We ran PBEsol+D3 on monoclinic Al2Te2S3 (C2/m, monoclinic) (remark: doubtful: it relaxed to a cell whose proportions differ from the given one's by over 8%) and found that its calculated band gap E_g is 0.72 eV. We ran GGA-PBEsol on trigonal CsGeO6Br (P312, trigonal) (fixed CsGeO6I cell) (remark: doubtful: two programs disagree under PBEsol) and found that its calculated band gap E_g is 1.16 eV. When monoclinic CoAu3In2 (Cm, monoclinic) is calculated with PBEsol+DMFT, the calculated band gap E_g is 0.00 eV. We ran GGA-PBEsol on BaSr3Pt4Te4 (C2/m) (+1% uniaxial strain along [010], other dimensions held) and found that its calculated band gap E_g is 0.00 eV. When trigonal Ga2In2As3Sb (P3m1, trigonal) is calculated with rSCAN, the calculated band gap E_g is 0.00 eV. We ran r²SCAN on Ta4IrAg3 (Pmmm) and found that its calculated band gap E_g is 0.00 eV. We ran AK13 on monoclinic SrAg2GeS2Se2 (C2, monoclinic) and found that its calculated band gap E_g is 1.32 eV. When monoclinic NiSi2P3 (Cm, monoclinic) (ordered variant in Imm2) is calculated with HSE, the calculated band gap E_g is 0.00 eV. We ran evGW0@r2SCAN on rhombohedral Si3Ge5 (R3m, rhombohedral) (-1.5% (0001) biaxial strain) and found that its calculated band gap E_g is 0.90 eV. We ran rSCAN on cubic NbRh3B (Pm-3m, cubic) and found that its calculated band gap E_g is 0.00 eV. We ran r2SCAN+D3(BJ) on rhombohedral SnTe2 (R-3m, rhombohedral) (under 2 GPa) and found that its calculated band gap E_g is 0.00 eV. When rhombohedral HgCd4Se2Te3 (R3m, rhombohedral) (fixed HgZn4Se2Te3 cell) is calculated with r²SCAN, the calculated band gap E_g is 0.61 eV. We ran GW (G0W0@r2SCAN) on Rb2TeO2F4 (I4/m) (-0.75% uniaxial strain along [100]) and found that its calculated band gap E_g is 7.48 eV. We ran r2SCANh on cubic CaSiO3 perovskite ((001) biaxial strain, ε_∥ = -2.25%, ε_⊥ = 0) and found that its calculated band gap E_g is 6.53 eV. We ran r²SCAN on Ag2TaPO6 (C2/m) and found that its calculated band gap E_g is 2.64 eV. We ran HSE on rhombohedral CsCN (R3m, rhombohedral) and found that its calculated band gap E_g is 6.26 eV. When tetragonal Ca4Zr3O10 (I4/mmm, tetragonal) is calculated with HSE, the calculated band gap E_g is 4.72 eV. When Mn5Pt (Pmmm) is calculated with GGA-PBEsol, the calculated band gap E_g is 0.00 eV. When AuZn2Sn (P4/mmm) is calculated with GGA-PBEsol, the calculated band gap E_g is 0.00 eV. We ran GGA-PBEsol on VW4Ge3 (I4/mcm) (+1.5% biaxial strain in the (001) plane) and found that its calculated band gap E_g is 0.00 eV. When rhombohedral CdScPS (R3m, rhombohedral) is calculated with HSE, the calculated band gap E_g is 2.83 eV. When monoclinic Sr2Bi2O7 (C2/m, monoclinic) is calculated with GW (G0W0@HSE06), the calculated band gap E_g is 3.58 eV. We ran HSE on Au5In2 (Cccm) and found that its calculated band gap E_g is 0.00 eV. We ran DD-RSH-CAM on SeO3 (P-421c) (at 4 GPa) and found that its calculated band gap E_g is 6.20 eV.